| Compound | Symmetry | Case | Method | Remark | E_form [eV atom⁻¹] |
|---|---|---|---|---|---|
| monoclinic zirconium tin selenide Zr4SnSe10 | C2/m, #12 | nanosheet, 1 monolayer | BEEF-vdW | doubtful: it includes the strain energy of another functional's geometry | -1.06 |